Computed values

crystal & symmetry & theory & density of states within about 0.2 eV of the Fermi level [states/eV per atom] \\
\hline
Ti₂Ru₄PtAl₃ & R3m & DFT-PBE & 0.349 \\